polar o-phase (Pca21) ZrO<sub>2</sub> (101) film with 12 layers of metal ions and vacuum on both sides, polarization along c, 1 F⁻ adsorbed on the positive surface and 1 O replaced by F on the negative surface per 37 Å² cell
functional: r2SCAN+rVV10
remark: not checked against measurements
mean cation–F bond length for 2-coordinate F on the positively polarized surface: 2.25 Å
average Bader charge of 2-fold coordinated F on the positive polar surface: -0.78 e
mean cation–O bond length for 2-coordinate O on the positively polarized surface: 2.03 Å
average Bader charge of 2-fold coordinated O on the positive polar surface: -1.27 e
mean cation–O bond length for 3-coordinate O on the positively polarized surface: 2.17 Å
average Bader charge of 3-fold coordinated O on the positive polar surface: -1.32 e

polar o-phase (Pca21) HfO<sub>2</sub> (001) film with 6 layers of metal ions and vacuum on both sides, polar axis c, each side gains 1 HF for every 26 Å² cell, face names follow the film's polarization when cut
functional: r2SCAN+rVV10
remark: not checked against measurements; the film left that phase as it relaxed, and what it became depends on the search
average metal–fluorine bond distance for F bonded to 2 cations at the negatively poled surface: 2.17 Å
Bader charge averaged over F atoms bound to 2 cations on the face with negative polarization charge: -0.77 e
average metal–oxygen bond distance for O bonded to 2 cations at the negatively poled surface: 1.96 Å
Bader charge averaged over O atoms bound to 2 cations on the face with negative polarization charge: -1.24 e
average metal–oxygen bond distance for O bonded to 3 cations at the negatively poled surface: 2.08 Å
Bader charge averaged over O atoms bound to 3 cations on the face with negative polarization charge: -1.30 e